formula & symmetry & case & theory & remark & result \\
\hline
rutile SnO$_2$ & - & Fe incorporated on the Sn sublattice (Fe$_{Sn}$), ground-state configuration in each charge state & HSE06 hybrid DFT & the supercell may bias an open shell's anisotropy; it may have changed its form; not checked against measurements & E$_{form}$(ε$_{biax}$ = -2%) − E$_{form}$(ε$_{biax}$ = 0), (001) plane, q = 0 -201 meV \\
hydroxylated wurtzite ZnO(0001), with 5.6 bridging OH per nm² & - & band of the symmetric Mo-O stretch of O bonded to Mo and Zn (one mode per cell) at the reacting site after the step O-H* + MoO2Cl2 → O-MoO2Cl* + HCl, 1.1 nm² cell & rev-vdW-DF2 & the slab has an unscreened polarization field; the product may have lower forms & avg. bond length (stretching bonds) 1.794 Å \\
pre-reaction complex of the gas-phase protolysis MoBr$_4$ + (CH$_3$)$_3$CNH$_2$ → Mo((CH$_3$)$_3$CNH)Br$_3$ + HBr & - & triplet electronic state & ωB97X-D3(BJ) & - & interatomic distance R(Mo-Br) for the bond cleaved during the reaction 2.40 Å; Mayer bond order of the reaction's scissile Mo–Br bond 1.09; interatomic distance R(H-N) for the bond cleaved during the reaction 1.02 Å; Mayer bond order of the reaction's scissile H–N bond 0.95; molybdenum–nitrogen distance for the bond that the reaction forms 2.31 Å; Mayer bond order of the new Mo–N bond made by the reaction 0.40 \\
monoclinic HfO$_2$(001)/amorphous SiO$_2$ stack & - & O atom (bonded to 1 Si at 1.57 Å and 1 Hf at 1.96 Å with an angle of 158°; 4.3 Å from the defect's centre; 0.8 Å into the amorphous SiO2 from the interface) at interstitial H (charge -1; 0.5 Å into the amorphous SiO2 from the interface) in a stack & HSE06 hybrid DFT & one small model of the interface & O IAO charge (ground state) -0.84 e \\
ZrN & Fm$\bar{3}$m & Os incorporated on the Zr sublattice (Os$_{Zr}$) & optB86b-vdW on r2SCAN geometries & not checked against measurements & solution energy of Os relative to bulk Os and bulk Zr 6.03 eV \\
Ta & P4$_2$/mnm & substitutional Pd (Pd$_{Ta}$), energetically preferred site among the inequivalent ones & RPBE on r2SCAN geometries & not checked against measurements & solution energy of Pd relative to bulk Pd -0.77 eV \\
V_Ga decorated with H near the a-HfO$_2$/a-InGaZnO$_4$ interface & - & 1.0 Å deep in a-InGaZnO$_4$, measured from interface 1 & HSE06 hybrid DFT & one site in one model; one charge is only metastable; the glass itself may hold the carrier; includes a wider rearrangement of the stack; this method missed its lab check & 0/-1 trap level above the valence band edge of amorphous InGaZnO$_4$ 3.59 eV \\
lone Pt atom adsorbed on Cu(110) with both in-plane lattice constants expanded by 1.5% & - & - & transition-state theory on r2SCAN+rVV10 & not checked against measurements & hop frequency per pathway in the second easiest direction at 25 °C 4.1e-23 s⁻¹; hop frequency per pathway in the second easiest direction at 100 °C 3.8e-16 s⁻¹; hop frequency per pathway in the second easiest direction at 250 °C 3.3e-08 s⁻¹; hop frequency per pathway in the second easiest direction at 400 °C 0.00083 s⁻¹ \\
Pd$_2$Si & P$\bar{6}$2m & Al incorporated on the Si sublattice (Al$_{Si}$), energetically preferred site among the inequivalent ones & r2SCAN meta-GGA & - & Bader charge on Al 1.90 e; μ(Al) 0 Bohr magnetons; Ω$_{rel}$ 1.9 Å³; minimum Al-Pd distance 2.48 Å \\
a shorted capacitor of polar (Pca21) Hf0.5Zr0.5O2 (001) between Ta-ended TaN(111) electrodes & - & 8 cation planes thick, ordered alloy, rock-salt TaN strained to fit the film, abrupt single-domain model, polarization counted from cubic fluorite, with 1 O removed for each outermost cation at its top interface, polarized away from the top interface & LDA on r2SCAN+rVV10 geometries & not checked against measurements; an electrode reconstructed in the reference capacitor & change in conduction band offset at the top electrode relative to the stoichiometric interface 0.42 eV \\
near-interface V_Si at SiO$_2$/relaxed Si$_{0.5}$Ge$_{0.5}$(001) & - & depth 8.9 Å in Si$_{0.5}$Ge$_{0.5}$ from interface 2, site bonded to 2 Ge and 2 Si, E$_F$ at VBM of Si$_{0.5}$Ge$_{0.5}$, relative to Si & HSE06 hybrid DFT & one site in one model; not checked against measurements & defect formation energy in charge state +1 3.86 eV; defect formation energy in charge state 0 3.81 eV; defect formation energy in charge state -2 4.59 eV; defect formation energy in charge state -4 6.93 eV \\
reaction of OH⁻ with the SiGe oxide model cluster Ge(OH)$_3$-OSiH$_3$ in water that breaks the Ge–O bond & - & plus 2 explicit H2O, etchant conc. 1 M, proceeding associatively & LC-ωPBE-D3(BJ)/SMD//B3LYP-D4 & this method missed its lab check; the change with temperature is unreliable & per-bond log10 TST rate (rate in s⁻¹) for 1 M etchant at T = 80 °C 6.9 \\